First-principles data

r2SCAN on HSE06 geometries gives the Au–H complex (Au$_\text{Si}$–H$_\text{i}$) in diamond cubic Si (charge +1, spin 1/2, about C1 symmetry, nucleus: Au with 1 H at 1.73 Å and 4 Si at 2.36 to 2.60 Å, part of the defect, 2.49 Å from the atom with the most spin) (remark: transition-metal guests' couplings missed their lab check; rough, as it's sensitive to the k-mesh) an isotropic HFCC of gold-197 of -33.6 MHz and a ¹⁹⁷Au anisotropic hyperfine coupling b (A$_∥$ = a + 2b) of 16.3 MHz.